First-principles data

## Cu at the (11-22)[1-100] symmetric tilt grain boundary of hcp Ru, 1 solute atom per 0.95 nm²
GGA-PBEsol results
remark: the same calculation in r2SCAN missed its lab check
impurity segregation energy from substitutional solution in bulk ruthenium, energetically most favourable site (negative if bound): -0.27 eV

## Co at the coincidence interface of Ru(0001) with N-terminated TiN(111), one solute atom per 1.01 nm², matched at 16:13 surface cells, rotated by 13.9°, TiN strained by 0.3% and 0.3%
r²SCAN results
remark: not checked against measurements; an idealized interface, with no sites tried inside the TiN
impurity segregation energy from substitutional solution in bulk ruthenium, energetically most favourable site (negative if bound): -0.58 eV

## Si at the coincidence boundary between Ru (0001) and hexagonal wurtzite AlN (000-1) terminated by N, 0.76 nm² of interface per solute atom, surface cell ratio 4:3, relative rotation 30°, residual AlN strain 0.5% / 0.5%
RPBE results
remark: not checked against measurements; an idealized interface, with no sites tried inside the AlN
impurity segregation energy from substitutional solution in bulk ruthenium, energetically most favourable site (negative if bound): -0.83 eV

## P at the coincidence-site-lattice interface Ru(0001)/bcc Ta(110), area per solute 0.76 nm², surface cell ratio 6:5, relative rotation 19.5°, residual Ta strain 0.2% / -1.8%
r²SCAN results
remark: not checked against measurements; an idealized interface, with no sites tried inside the Ta
impurity segregation energy from substitutional solution in bulk ruthenium, energetically most favourable site (negative if bound): -1.22 eV

## Co at the coincidence interface of Ru(0001) with Si-terminated 3C-SiC(111), substituting on the most open Ru site, one solute atom per 0.76 nm², matched at 4:3 surface cells, rotated by 30°, SiC strained by 1.4% and 1.4%
r²SCAN results
remark: not checked against measurements; an idealized interface, with no sites tried inside the SiC
segregation energy relative to a substitutional site in bulk Ru (negative = favorable segregation): -0.26 eV

## tungsten segregated at the Ru(0001)∥N-terminated WC-type TaN(0001) coincidence interface, 1.01 nm² of interface per solute atom, surface cell ratio 16:13, relative rotation 13.9°, residual TaN strain 2.2% / 2.2%
r²SCAN results
remark: not checked against measurements; an idealized interface, with no sites tried inside the TaN
impurity segregation energy from substitutional solution in bulk ruthenium, energetically most favourable site (negative if bound): -0.70 eV

## interfacial Mn in the Ru(0001)/β-Si3N4(0001) coincidence-lattice supercell, solute at an Ru site, 0.9 Å from the interface plane, 1.58 nm² of interface per solute atom, matching 25:3 surface unit cells, rotated 30°, Si3N4 at 2.6% and 2.6% strain
r²SCAN results
remark: not checked against measurements; an idealized interface, with no sites tried inside the Si3N4
segregation energy relative to a substitutional site in bulk Ru (negative = favorable segregation): -0.63 eV

## Al at the coincidence interface of Ru(0001) with Al-terminated α-Al2O3(0001), 0.76 nm² of interface per solute atom, surface cell ratio 3:1, relative rotation 30°, residual Al2O3 strain -1.6% / -1.6%
RPBE results
remark: not checked against measurements; an idealized interface, with no sites tried inside the Al2O3; the cell's two interfaces act on each other across the thin layer
impurity segregation energy from substitutional solution in bulk ruthenium, energetically most favourable site (negative if bound): -0.66 eV